{"compound": "Tl2HfI6", "space_group": "R-3, rhombohedral", "method": "r2SCAN+rVV10", "average electron effective mass [m_e]": 1.90}
{"compound": "FeBAs2O6", "space_group": "C2/c, monoclinic", "method": "r2SCAN+U+rVV10", "average electron effective mass [m_e]": 19.00}
{"compound": "RbNiPaSe3", "space_group": "Cmcm, orthorhombic", "method": "r2SCAN+rVV10", "average electron effective mass [m_e]": 16.00}
{"compound": "NiAs2O4", "space_group": "P42/mbc, tetragonal", "method": "r2SCAN+U", "average electron effective mass [m_e]": 1.10}
{"compound": "C16H24Cl4CuN2", "space_group": "C2", "method": "r2SCAN+rVV10", "average electron effective mass [m_e]": 32.00}
{"compound": "Na2DyHoS4", "space_group": "P2/m, monoclinic", "method": "r2SCAN meta-GGA", "average electron effective mass [m_e]": 0.55}
{"compound": "BaAlSi5O2N7", "space_group": "P1, triclinic", "method": "r2SCAN meta-GGA", "average electron effective mass [m_e]": 0.59}
{"compound": "Cs2KInCl6", "space_group": "Fm-3m, cubic", "method": "r2SCAN+rVV10", "average electron effective mass [m_e]": 0.57}